hydrogen transfer from adsorbed CH3CH2CH2CH2 to the Si-terminated TiSi(210) surface (b < c < a setting) to form adsorbed CH3CH2CH2CH; RPBE//rev-vdW-DF2 (remark: the barrier may be too low, as DFT didn't follow the whole path); activation barrier relative to the adsorbed reactant 0.84 eV
unpassivated (0001) face of hexagonal La2O3, ordered monolayer of C6H6O (R-OH → RO* + H*, R = phenyl, H* on a surface anion), 4.99 molecules per nm², 2 per cell; rev-vdW-DF2 (remark: includes a rearrangement of the surface); ⟨N_bonds⟩ (molecule–surface) 4 per molecule; average distance from the adsorbate's O to the surface La atoms it is bonded to 2.63 Å; average distance from the adsorbate's C to the surface La atoms it is bonded to 3.08 Å